Q: What does ωB97M-V//ωB97X-D3(BJ) give for the gas-phase dissociative electron attachment e⁻ + Nb(NEt2) → Nb⁻ + NEt2 (remark: not checked against measurements; an atom's spin-orbit lowering may be too small)?
A: The minimum energy thermochemically required for the reaction at 0 K is 2.59 eV.

Q: What does r2SCAN+rVV10 give for CoCp2 adsorbed on hydroxylated rutile SnO2(110), with 4.7 terminal OH and 4.7 bridging OH per nm² (molecularly adsorbed at 0.78 per nm²) (remark: not checked against measurements; a self-trapped state could be lower; the gap nearly closes, so it's sensitive to the cell and method; depends on the slab's thickness)?
A: The adsorption energy (negative if bound) is -1.25 eV.

Q: What does HSE06-D3//r2SCAN+rVV10 give for SiH3(NMe2) adsorbed on bare In0.5Ga0.5As(110) (molecularly adsorbed at 0.69 per nm²) (remark: the same calculation in r2SCAN+rVV10 missed its lab check; the alloy is an ordered stand-in)?
A: The adsorption energy (negative if bound) is -1.13 eV.

Task: estimate the DFT-PBEsol result for the band of the bend of CH bonded to two C (mixed with the bend of CH bonded to two C and Cu; bend of NH bonded to C and two Cu; the 2nd highest in wavenumber of 8 such; one mode per cell) at the reacting site after the step aniline → NHPh* + H* (aniline dissociates at a bond to H) on bare Cu(111) (0.9 nm² cell) (remark: not checked against measurements; the product may have lower forms).
Answer: infrared intensity per cell for polarization perpendicular to the surface 0.8 km/mol